Computed values

- gas-phase dissociation Ga(CH2tBu)Cl2⁻ → GaCl2 + CH2tBu⁻: ωB97M-V//ωB97X-D3(BJ) (remark: not checked against measurements) fragmentation energy at 0 K 4.19 eV
- SiH2Br2_ads → SiH2Br_ads + Br_ads on silicon-terminated TaSi2(10-12): rev-vdW-DF2 (remark: this method missed its lab check; it probably has a faster way to split) activation energy from the adsorbed reactant 0.18 eV, Ea,app (from the gas-phase reactant) -0.81 eV
- a Si dangling bond (backed by three Si) near the interface of HfO2 on Si(001), 0.6 Å into the Si from interface 1, the upper (001) face of Si against HfO2: HSE06 (remark: one site in one model; a nearby site is lower; a lower state of another sort isn't counted; this method failed its lab check) +1/0 CTL with respect to the VBM of Si 0.05 eV, depth of the (+1/0) transition level below the Si conduction band edge 1.08 eV, Et − Ev (+1/0), a-HfO2 2.23 eV, depth of the (+1/0) defect level below the conduction band edge of amorphous HfO2 3.32 eV
- the gas-phase reaction P(CF3)Cl2 → PCl2 + CF3: CCSD(T)//PBE0-D3(BJ) bond dissociation enthalpy at 298 K 266.2 kJ mol⁻¹